Simulation summary

When Zr₃YN₄(100) [Pm3̄m, no. 221] is calculated with r2SCAN meta-GGA (remark: on the ZrN side of (100), O next to Zr, H to N), the dissociative chemisorption energy of H₂O with fragments on neighbouring sites at the r²SCAN level is -1.21 eV.
We ran r2SCAN meta-GGA on the (0001) surface of Zr2InN [P63/mmc] (remark: on the Zr side of (0001), next to Zr) and found that its dissociative chemisorption energy of H₂O with fragments on neighbouring sites at the r²SCAN level is -3.65 eV.
We ran r2SCAN meta-GGA on the (10-10) surface of La5MgIn3 [P63/mcm] (remark: on (10−10), O next to La, H to In and La) and found that its dissociative chemisorption energy of H₂O with fragments on neighbouring sites at the r²SCAN level is -2.64 eV.
When Cr3Si-type AlNb₃(100) is calculated with r2SCAN meta-GGA (remark: on the Nb2Al side of (100), O next to Nb, H to Al and Nb), the dissociative chemisorption energy of H₂O with fragments on neighbouring sites at the r²SCAN level is -2.45 eV.
When CoWB(112) [Pnma, no. 62] is calculated with r2SCAN meta-GGA (remark: on (112), next to Co and W), the dissociative chemisorption energy of H₂O with fragments on neighbouring sites at the r²SCAN level is -2.16 eV.
We ran r2SCAN meta-GGA on Mn₂NiN₂(110) [I4/mmm, no. 139] (remark: on (110), O next to Mn, H to N) and found that its dissociative chemisorption energy of H₂O with fragments on neighbouring sites at the r²SCAN level is -0.42 eV.
When the (11-21) surface of ThRu3B2 [P6/mmm] is calculated with r2SCAN meta-GGA (remark: on (11−21), O next to Th, H to Ru), the dissociative chemisorption energy of H₂O with fragments on neighbouring sites at the r²SCAN level is -2.14 eV.
When TlCu₂Sm₂(010) [Cmmm, no. 65] is calculated with r2SCAN meta-GGA (remark: on the Sm side of (010), O next to Sm, H to Cu and Sm), the dissociative chemisorption energy of H₂O with fragments on neighbouring sites at the r²SCAN level is -2.86 eV.
We ran r2SCAN meta-GGA on Hf₃MgN₄(100) [Cmmm, no. 65] (remark: on the MgHfN2 side of (100), O next to Hf, H to N) and found that its dissociative chemisorption energy of H₂O with fragments on neighbouring sites at the r²SCAN level is -1.32 eV.
When Ti₄N₅(001) [I4/m, no. 87] is calculated with r2SCAN meta-GGA (remark: on (001), O next to Ti, H to N), the dissociative chemisorption energy of H₂O with fragments on neighbouring sites at the r²SCAN level is -1.11 eV.
We ran r2SCAN meta-GGA on RhMoTi₃(010) [Cmcm, no. 63] (remark: on (010), next to Ti) and found that its dissociative chemisorption energy of H₂O with fragments on neighbouring sites at the r²SCAN level is -2.68 eV.
We ran r2SCAN meta-GGA on the (111) surface of Fe3Ir13 [Amm2] (remark: on the FeIr3 side of (111), O next to Fe and Ir, H to Ir) and found that its dissociative chemisorption energy of H₂O with fragments on neighbouring sites at the r²SCAN level is -1.09 eV.
We ran r2SCAN meta-GGA on Ni₄La₂GeSb₃(112) [P4mm, no. 99] (remark: on the NiGe side of (112), O next to La, H to La and Ni) and found that its dissociative chemisorption energy of H₂O with fragments on neighbouring sites at the r²SCAN level is -1.52 eV.
When ZrHfC₂(101̄4) [R3̄m, no. 166] is calculated with r2SCAN meta-GGA (remark: on (10−14), O next to Hf, H to C), the dissociative chemisorption energy of H₂O with fragments on neighbouring sites at the r²SCAN level is -1.16 eV.
When FeMn₅(010) [Cmmm, no. 65] is calculated with r2SCAN meta-GGA (remark: on (010), next to Mn), the dissociative chemisorption energy of H₂O with fragments on neighbouring sites at the r²SCAN level is -1.99 eV.
When Ni₆LiSi₄(202̄1) [P6̄m2, no. 187] is calculated with r2SCAN meta-GGA (remark: on the NiSi side of (20−21), O next to Li and Si, H to Ni), the dissociative chemisorption energy of H₂O with fragments on neighbouring sites at the r²SCAN level is -1.34 eV.
When ZnTi₃N(010) [Cmcm, no. 63] is calculated with r2SCAN meta-GGA (remark: on (010), next to Ti), the dissociative chemisorption energy of H₂O with fragments on neighbouring sites at the r²SCAN level is -2.51 eV.
We ran r2SCAN meta-GGA on the (001) surface of MnFe2Sn3 [Cmmm] (remark: on the MnFe2Sn side of (001), next to Fe and Mn) and found that its dissociative chemisorption energy of H₂O with fragments on neighbouring sites at the r²SCAN level is -1.56 eV.
We ran r2SCAN meta-GGA on the (100) surface of CuSe2 [Pa-3] (remark: on (100), O next to Cu, H to Se) and found that its dissociative chemisorption energy of H₂O with fragments on neighbouring sites at the r²SCAN level is 1.40 eV.
We ran r2SCAN meta-GGA on fct PtCo(101) (remark: on (101), O next to Co, H to Co and Pt) and found that its dissociative chemisorption energy of H₂O with fragments on neighbouring sites at the r²SCAN level is -0.60 eV.
When ZrScC₂(101̄4) [R3̄m, no. 166] is calculated with r2SCAN meta-GGA (remark: on (10−14), O next to Sc, H to C), the dissociative chemisorption energy of H₂O with fragments on neighbouring sites at the r²SCAN level is -1.08 eV.
When CsCl-type FeTi(110) is calculated with r2SCAN meta-GGA (remark: on (110), next to Fe and Ti), the dissociative chemisorption energy of H₂O with fragments on neighbouring sites at the r²SCAN level is -3.49 eV.
When Cu₃Zr₄(001) [I4/mmm, no. 139] is calculated with r2SCAN meta-GGA (remark: on the Zr side of (001), next to Zr), the dissociative chemisorption energy of H₂O with fragments on neighbouring sites at the r²SCAN level is -3.37 eV.
We ran r2SCAN meta-GGA on Fe₄Hf₄Ge₇(110) [I4/mmm, no. 139] (remark: on the HfGe2 side of (110), next to Hf) and found that its dissociative chemisorption energy of H₂O with fragments on neighbouring sites at the r²SCAN level is -2.49 eV.
We ran r2SCAN meta-GGA on the (010) surface of Y2NiIn2Sn4 [Cmmm] (remark: on the Y side of (010), nearest to Y) and found that its dissociative chemisorption energy of H₂O with fragments on neighbouring sites at the r²SCAN level is -1.59 eV.
When γ-CuTi(001) [P4/nmm, no. 129] is calculated with r2SCAN meta-GGA (remark: on (001), next to Cu and Ti), the dissociative chemisorption energy of H₂O with fragments on neighbouring sites at the r²SCAN level is -1.76 eV.
We ran r2SCAN meta-GGA on the (001) surface of Ti2NbTl [P4/mmm] (remark: on the Ti side of (001), O next to Ti, H to Nb and Ti) and found that its dissociative chemisorption energy of H₂O with fragments on neighbouring sites at the r²SCAN level is -2.60 eV.
When the (010) surface of Nb3B3C [Cmcm] is calculated with r2SCAN meta-GGA (remark: on the Nb side of (010), next to Nb), the dissociative chemisorption energy of H₂O with fragments on neighbouring sites at the r²SCAN level is -2.54 eV.
When Ti₂Hf₂N₃(311̄) [C2/m, no. 12] is calculated with r2SCAN meta-GGA (remark: on (31−1), O next to Hf, H to Hf and Ti), the dissociative chemisorption energy of H₂O with fragments on neighbouring sites at the r²SCAN level is -2.19 eV.
When AlZrHf₂N(130) [Cmcm, no. 63] is calculated with r2SCAN meta-GGA (remark: on (130), O next to Hf and Zr, H to Al, Hf and Zr), the dissociative chemisorption energy of H₂O with fragments on neighbouring sites at the r²SCAN level is -2.88 eV.
We ran r2SCAN meta-GGA on the (010) surface of La2Ir3Al5 [Ibam] (remark: on (010), O next to Al and La, H to Ir) and found that its dissociative chemisorption energy of H₂O with fragments on neighbouring sites at the r²SCAN level is -2.38 eV.
When NiFe₇(100) [Im3̄m, no. 229] is calculated with r2SCAN meta-GGA (remark: on the Fe3Ni side of (100), O next to Fe, H to Fe and Ni), the dissociative chemisorption energy of H₂O with fragments on neighbouring sites at the r²SCAN level is -1.52 eV.